First-principles data

BaZnSn [P63/mmc] by TM → electronic DOS in a window of about ±0.4 eV centered on the Fermi energy 0.398 states/eV per atom
Ga2LaY [P4/mmm], neutral point defect Y_Ga, 32-atom host supercell, chemical potentials taken from the elemental phases by r2SCAN+SOC (remark: doubtful: it includes the strain energy of another functional's geometry) → energy of formation 1.80 eV
molybdenum(IV) oxide, (111) slab, around 8 angstroms thick, outermost oxygen swapped out for selenium by HSEsol → largest local spin magnetic moment μ_spin 1.397 μB
Al2C4Ta5Ti [P3m1], point defect Hf_Ti, 1 of 4 replaced by GGA-PBEsol → energy of substitution 0.22 eV
HfMg2O4 [I4_1/amd], neutral point defect Mg_Hf, calculated in a cell of 28 atoms by HSE06 → mean outward NN displacement Δr around the defect 0.069 angstrom, maximum host-atom displacement 0.083 angstrom
(010)-oriented NbO4V surface [Pbcn], thickness t = 17.2 Å by r²SCAN → electronic DOS in a window of about ±0.2 eV centered on the Fermi energy 0.150 states/eV per atom, degree of spin polarisation around E_F 100 %, largest local spin magnetic moment μ_spin 1.552 μB
Ca2LiS6Y3 [C2/m] by PET-OMat-S (machine-learned potential) → volume per atom 21.5 Å³/atom
Al3Ta4 [P6/mmm], neutral point defect N_i, calculated in a cell of 28 atoms by r²SCAN → electronic DOS in a window of about ±0.4 eV centered on the Fermi energy 0.622 states/eV per atom
ReS6Se2Ta3 [Cm] by vdW-DF-cx → electronic DOS in a window of about ±0.4 eV centered on the Fermi energy 0.363 states/eV per atom
La3Rh2Ag2Ge4 [Immm] by HISS → electronic DOS in a window of about ±0.4 eV centered on the Fermi energy 0.403 states/eV per atom
Ir4P5N3 [P1] by r²SCAN → enthalpy of mixing ΔH_mix from the P21/c end members IrN2 and IrP2 81.93 meV atom⁻¹
Co3Cr [Pm-3m] by r²SCAN (remark: doubtful: the cells may be in different spin or electronic states, so their differences needn't come from the stated change) → G_Hill 83.77 GPa, VRH Young's modulus 193.9 GPa, single-crystal elastic constant C11 133.2 GPa, single-crystal elastic constant C12 74.96 GPa, single-crystal elastic constant C44 164.0 GPa, largest local spin magnetic moment μ_spin 1.384 μB
Sr2PtNi3Sb4 [P-4m2], neutral Ni vacancy (4-fold site), 30-atom cell by r²SCAN → mean outward NN displacement Δr around the defect 0.134 angstrom, maximum host-atom displacement 0.185 angstrom
HfTa5Ag2 [P-4m2] by r2SCAN+SOC (remark: doubtful: it includes the strain energy of another functional's geometry) → enthalpy of mixing ΔH_mix from the Pm-3n end members Ta3Ag and Hf3Ag -2.900 meV atom⁻¹
CaO12Pb3Zr4 [P1], neutral point defect V_Zr (site 2 of 4), calculated in a cell of 40 atoms by PBE0-1/3 → theoretical largest gap near E_F 3.637 eV, theoretical E_LUMO − E_HOMO 3.637 eV
SrTaIr2Al [I-4m2], Si substituting for Al, 1 in 5 by r²SCAN → energy of substitution 0.25 eV
Hf2RuSi2 [C2/m] by r²SCAN → electronic DOS in a window of about ±0.4 eV centered on the Fermi energy 0.439 states/eV per atom
(010)-oriented eta-AuSn4 surface [Ccce], thickness t = 11.7 Å by SOGGA (remark: doubtful: it includes the strain energy of another functional's geometry) → surface formation energy 0.48 J/m2
Ti5NbAl6 [Immm] by PET-OMat-S (machine-learned potential) → ΔH_f -0.41 eV/atom
(100)-oriented Cd2HgS3 surface [Cmc2_1], thickness t = 12.4 Å by r²SCAN → surface formation energy 0.41 J/m2
AsNiO2 [P1] by HSE06 (remark: not the ground state) → theoretical largest gap near E_F 2.071 eV, theoretical E_LUMO − E_HOMO 2.071 eV, largest local spin magnetic moment μ_spin 1.733 μB
(110)-oriented LiORb surface [Pnma], thickness t = 9.2 Å by EV93 → conduction band minimum below the vacuum level 1.36 eV
C14 Cr2Ti, point defect Pd_Cr (6-fold site), 1 of 24 replaced by GGA-PBEsol → energy of substitution -0.09 eV
AuCu2Sn3 [P-3m1], neutral O interstitial, 36-atom cell by N12 → electronic DOS in a window of about ±0.4 eV centered on the Fermi energy 0.346 states/eV per atom